r2SCAN+rVV10 gives a surface O atom (bonded to Ti, and to Ta of the adsorbate; accepting an H bond from O; 0.1 Å above the adsorbate-free surface's top heavy atom) beside the adsorbed product of the step O-H* + Ta(NMe2)5 → O-Ta(NMe2)4* + HNMe2 on surface-hydroxylated anatase TiO2(001) (4.7 OH_t/nm²) (coverage 0.78 per nm²) (remark: the real surface's full reconstruction is left out; the product may have lower forms) a r(O-Ti) of 1.79 angstrom, an interatomic distance of the O-Ta bond (substrate to adsorbate) of 2.10 angstrom and a H-to-acceptor distance in the hydrogen bond received from oxygen of 1.63 angstrom.